We ran r²SCAN on LaIrF$_7$ (P2$_1$/c) and found that its Ir quadrupolar coupling constant C$_Q$ (absolute value) is 860 MHz and its highest-frequency Ir NQR line is 430 MHz.
We ran r²SCAN on Ca2TaPt4Ge3 (P-4m2) and found that its Ta quadrupolar coupling constant C$_Q$ (absolute value) is 78.4 MHz and its highest-frequency Ta NQR line is 16.8 MHz.
When GdOsB$_2$ (Pnma) is calculated with r²SCAN, the Os quadrupolar coupling constant C$_Q$ (absolute value) is 395 MHz, the highest-frequency Os NQR line is 212 MHz and the electric field gradient V$_{zz}$ at B is 0.24 ×10²¹ V/m².
When SrHgAl2Br8 (R-3) is calculated with r2SCAN+rVV10, the Hg quadrupolar coupling constant C$_Q$ (absolute value) is 9.61 MHz and the highest-frequency Hg NQR line is 4.80 MHz.
When K2HgIn2I6 (P-1) is calculated with r2SCAN+rVV10, the Hg quadrupolar coupling constant C$_Q$ (absolute value) is 696 MHz and the highest-frequency Hg NQR line is 356 MHz.
When Fe$_2$PtAu (P4/mmm) is calculated with r²SCAN, the Au quadrupolar coupling constant C$_Q$ (absolute value) is 11.3 MHz and the highest-frequency Au NQR line is 5.63 MHz.
We ran r2SCAN+rVV10 on La3AsN (C2/m) and found that its N quadrupolar coupling constant C$_Q$ (absolute value) is 0.713 MHz and its highest-frequency N NQR line is 0.670 MHz.
When Ca$_2$IrGa$_2$ (C2/c) is calculated with r²SCAN, the Ir quadrupolar coupling constant C$_Q$ (absolute value) is 216 MHz and the highest-frequency Ir NQR line is 118 MHz.
When SrHgZnF$_6$ (P$\bar{3}$1c) is calculated with r²SCAN, the Hg quadrupolar coupling constant C$_Q$ (absolute value) is 111 MHz and the highest-frequency Hg NQR line is 55.6 MHz.
We ran r²SCAN on RuIr$_2$Te$_6$ (C2/m) and found that its Ir quadrupolar coupling constant C$_Q$ (absolute value) is 221 MHz and its highest-frequency Ir NQR line is 118 MHz.
When HgIr(PO$_4$)$_2$ (C2/m) is calculated with r²SCAN, the Ir quadrupolar coupling constant C$_Q$ (absolute value) is 372 MHz, the highest-frequency Ir NQR line is 187 MHz and the P quadrupolar asymmetry parameter η$_Q$ is 0.07.
We ran r²SCAN on NaAu$_2$F$_7$ (C2/c) and found that its Au quadrupolar coupling constant C$_Q$ (absolute value) is 295 MHz and its highest-frequency Au NQR line is 157 MHz.
When Sr2Ir2Si2B (C2/m) is calculated with r²SCAN, the Ir quadrupolar coupling constant C$_Q$ (absolute value) is 127 MHz and the highest-frequency Ir NQR line is 63.8 MHz.
When MnNi$_6$Ir$_2$ (P$\bar{1}$) is calculated with r²SCAN, the Ir quadrupolar coupling constant C$_Q$ (absolute value) is 66.5 MHz and the highest-frequency Ir NQR line is 37.0 MHz.
We ran r²SCAN on SrHfTiIr$_2$ (I$\bar{4}$m2) and found that its Hf quadrupolar coupling constant C$_Q$ (absolute value) is 1830 MHz and its highest-frequency Hf NQR line is 392 MHz.
When SrIrPtGa$_2$ (P4/nmm) is calculated with r²SCAN, the Ir quadrupolar coupling constant C$_Q$ (absolute value) is 499 MHz, the highest-frequency Ir NQR line is 249 MHz, the electric field gradient V$_{zz}$ at Pt is -10.4 ×10²¹ V/m² and the Pt quadrupolar asymmetry parameter η$_Q$ is 0.00.
When HfNiRhAu (Pmmm) is calculated with r²SCAN, the Au quadrupolar coupling constant C$_Q$ (absolute value) is 138 MHz and the highest-frequency Au NQR line is 70.0 MHz.
When SrIr$_4$SnP$_2$ (P4/mmm) is calculated with r²SCAN, the Ir quadrupolar coupling constant C$_Q$ (absolute value) is 429 MHz and the highest-frequency Ir NQR line is 225 MHz.
We ran r²SCAN on Mn$_3$Ir (P6$_3$/mmc) and found that its Ir quadrupolar coupling constant C$_Q$ (absolute value) is 143 MHz and its highest-frequency Ir NQR line is 78.8 MHz.
When BaAuGa$_2$Ge (I$\bar{4}$m2) is calculated with r²SCAN, the Au quadrupolar coupling constant C$_Q$ (absolute value) is 177 MHz and the highest-frequency Au NQR line is 88.5 MHz.
When SrIrGa$_2$ (R$\bar{3}$m) is calculated with r²SCAN, the Ir quadrupolar coupling constant C$_Q$ (absolute value) is 263 MHz and the highest-frequency Ir NQR line is 132 MHz.
When CaAu2F8 (Pnnm) is calculated with r²SCAN, the Au quadrupolar coupling constant C$_Q$ (absolute value) is 258 MHz and the highest-frequency Au NQR line is 131 MHz.
When Zr$_2$AuIn (I4/mmm) is calculated with r²SCAN, the Au quadrupolar coupling constant C$_Q$ (absolute value) is 223 MHz and the highest-frequency Au NQR line is 112 MHz.
When Y$_6$ScIn$_2$ (C2/m) is calculated with r²SCAN, the In quadrupolar coupling constant C$_Q$ (absolute value) is 146 MHz and the highest-frequency In NQR line is 24.1 MHz.
When CsAuPSe$_2$S (C2/m) is calculated with r2SCAN+rVV10, the Au quadrupolar coupling constant C$_Q$ (absolute value) is 650 MHz and the highest-frequency Au NQR line is 325 MHz.
We ran r²SCAN on Ca$_2$Rh$_3$IrSi$_4$ (P$\bar{4}$m2) and found that its Ir quadrupolar coupling constant C$_Q$ (absolute value) is 357 MHz and its highest-frequency Ir NQR line is 178 MHz.
We ran r²SCAN on MgIrAuZn (Pmmm) and found that its Ir quadrupolar coupling constant C$_Q$ (absolute value) is 195 MHz, its highest-frequency Ir NQR line is 102 MHz, its electric field gradient V$_{zz}$ at Au is 34.3 ×10²¹ V/m², its Au quadrupolar asymmetry parameter η$_Q$ is 0.07, its Au quadrupolar coupling constant C$_Q$ (absolute value) is 453 MHz and its highest-frequency Au NQR line is 227 MHz.
When Ca$_2$Ru$_3$Ir$_2$B$_4$ (Fmmm) is calculated with r²SCAN, the Ir quadrupolar coupling constant C$_Q$ (absolute value) is 456 MHz and the highest-frequency Ir NQR line is 232 MHz.
When CaIr$_2$B$_2$ (Fddd) is calculated with r²SCAN, the Ir quadrupolar coupling constant C$_Q$ (absolute value) is 668 MHz and the highest-frequency Ir NQR line is 335 MHz.
When BaIr$_4$Si$_4$ (I4/m) is calculated with r²SCAN, the Ir quadrupolar coupling constant C$_Q$ (absolute value) is 271 MHz and the highest-frequency Ir NQR line is 140 MHz.
When CaAu$_2$S$_2$ (I4$_1$/amd) is calculated with r²SCAN, the Au quadrupolar coupling constant C$_Q$ (absolute value) is 610 MHz and the highest-frequency Au NQR line is 312 MHz.
We ran r²SCAN on Ca$_8$MgAu$_2$ (C2/m) and found that its Au quadrupolar coupling constant C$_Q$ (absolute value) is 65.1 MHz and its highest-frequency Au NQR line is 33.0 MHz.